a (001) superlattice of rutile TiO2 and GeO2, 7 and 1 cation planes in turn, stress-free; r2SCAN+rVV10 (remark: not checked against measurements); total energy referenced to 0.875 rutile-phase TiO2 plus 0.125 rutile-phase GeO2: 31.2 meV per formula unit